Simulation summary

Formula; Space group; Method; Remark; Result
La2Ru2Ge; Immm; DFT-r2SCAN; -; net magnetic moment μ 0.00 Bohr magnetons per atom
fourfold-coordinated F adjacent to Ge and Sr in ZrO2 at Δμ(O) = −1.2 eV; -; DFT-HSE06; Fermi level 2 eV below the conduction edge; formation energy (E_form) 0.959 eV
−1% strained surface of HO–Si–CH2–Si–OH dimers; -; DFT-PBE; -; "energy cost of strain and steric crowding 0.11 eV per dimer; IP 4.25 eV"
PrMgGa (11-20); P-62m; DFT-r2SCAN; -; surface energy per unit area 1.11 J m-2
layer of InP 1.06 micrometers thick with 1.5 × 10¹⁶ dopants per cubic centimeter; -; DFT-PBEsol; -; energy relative to the phase-separated binaries 0.0 meV atom⁻¹
CsTcO4 (caesium pertechnetate); Pnma; DFT-r2SCAN; -; "calculated density 4.01 g cm⁻³; energy relative to competing phases -156 meV atom⁻¹; cohesive energy 4.90 eV per atom"
MgHg; Pm-3m; DFT-r2SCAN; -; "calculated density 9.09 g cm⁻³; energy relative to competing phases -28 meV atom⁻¹; cohesive energy 1.31 eV per atom; N(E_F) 0.31 per eV per atom"
Ga in +2% strained Si(001) in the presence of H (Δμ = −0.4 eV); -; VASP (PBE); -; "γ 0.660 J m-2; potential at the clearing threshold -0.958 eV; average surface stress σ_s 0.350 N/m; phase-boundary distance 0.25 eV; segregation energy E_seg -0.454 eV"